First-principles data

MgFe2Ni3Sb3 (space group P63mc, No. 186) | r2SCAN+DMFT at 600 K with a fixed double counting | proportion of states on the magnetic ions at the poorer edge of the DMFT band gap, defined as 0 if the gap is absent or set by a broad band: 0.00 % | average long-lived magnetic moment of the Fe atoms from DMFT: 2.66 Bohr magnetons
Mn2TiTe4 (space group Cmmm, No. 65), double counting: fixed, bands: pbesol, kelvin: 600 | PBEsol+DMFT at 600 K with a fixed double counting | proportion of states on the magnetic ions at the poorer edge of the DMFT band gap, defined as 0 if the gap is absent or set by a broad band: 0.00 % | average long-lived magnetic moment of the Mn atoms from DMFT: 4.16 Bohr magnetons
Heusler Co2TiSn (space group Fm-3m, No. 225), double counting: fixed, bands: pbesol, kelvin: 600 | PBEsol+DMFT at 600 K with a fixed double counting | proportion of states on the magnetic ions at the poorer edge of the DMFT band gap, defined as 0 if the gap is absent or set by a broad band: 0.00 %
K4Ti2ZnAs4 (space group P-42m, No. 111), double counting: fixed, bands: r2scan, kelvin: 600 | r2SCAN+DMFT at 600 K with a fixed double counting | proportion of states on the magnetic ions at the poorer edge of the DMFT band gap, defined as 0 if the gap is absent or set by a broad band: 0.00 %
WMn3Al4Si4 (space group P4/nmm), double counting: fixed, bands: pbesol, kelvin: 600 | PBEsol+DMFT at 600 K with a fixed double counting | proportion of states on the magnetic ions at the poorer edge of the DMFT band gap, defined as 0 if the gap is absent or set by a broad band: 0.00 %
Ni2Pd5Cu4Au (space group P4/mmm, No. 123), double counting: fixed, bands: r2scan, kelvin: 600 | r2SCAN+DMFT at 600 K with a fixed double counting | proportion of states on the magnetic ions at the poorer edge of the DMFT band gap, defined as 0 if the gap is absent or set by a broad band: 0.00 %
CoB2O4 (space group C2/c, No. 15), double counting: following, bands: pbesol, kelvin: 600 | PBEsol+DMFT at 600 K | proportion of states on the magnetic ions at the poorer edge of the DMFT band gap, defined as 0 if the gap is absent or set by a broad band: 87 %
TiMoC2 (space group R-3m) | PBEsol+DMFT at 600 K with a fixed double counting | proportion of states on the magnetic ions at the poorer edge of the DMFT band gap, defined as 0 if the gap is absent or set by a broad band: 0.00 %